First-principles data

crystal; system; method; remark; gain ΔNs in sphere-integrated s-state occupation, referenced to the same atom in the defect-free system
a-InGaZnO₄ (low density, 4.75 g/cc); "In atom (with a share of the trapped electrons; neighbours O at 2.08, 2.19 and 2.24 Å; nearest metal Zn at 2.59 Å; 1.79 Å from the defect) at an O vacancy (charge 0; the missing O was bonded to 2 In and 1 Zn; nearest metals In at 1.8 Å, Zn at 2.2 Å, In at 2.5 Å, Ga at 3.3 Å and In at 3.6 Å)"; r²SCAN; "a learned potential made the glass; includes a lasting rearrangement of the glass"; 0.19